{"formula": "Cu6GaSb", "sg": "Pmm2", "case": "at 10 GPa", "xc": "LDA", "V/N [Å3/atom]": 12.1}